{"formula": "InGaZnO4 (amorphous, low density, 5.53 g/cm³)", "case": "O atom (neighbours Ga at 1.80 Å (which has 4 O), Zn at 1.94 Å (4 O), In at 2.22 Å (6 O); 2.55 Å from the defect) at an O vacancy holding two H (charge +1; as two H on metals; the missing O was bonded to 2 In, 1 Ga and 1 Zn; nearest metals Ga at 1.7 Å, Zn at 2.0 Å, In at 2.6 Å, In at 2.9 Å and Ga at 3.1 Å)", "xc": "r2SCAN", "remark": "a learned potential made the glass; the structure isn't a minimum in HSE06; this form is never the stable one in HSE06", "A_iso(¹⁷O) [MHz]": -20.0, "¹⁷O hyperfine principal value (smallest in magnitude) [MHz]": -11.8, "intermediate-magnitude ¹⁷O A-tensor principal component [MHz]": -12.0, "oxygen-17 principal hyperfine parameter A of largest magnitude [MHz]": -36.2}